Calculated properties

* PtTeSe4 [C2/m], P(Se) (2-fold site), 1 of 24 replaced: HSE06+D3(BJ) near-Fermi-level density of states (DOS, window half-width ≈ 0.4 eV) 0.238 states/eV per atom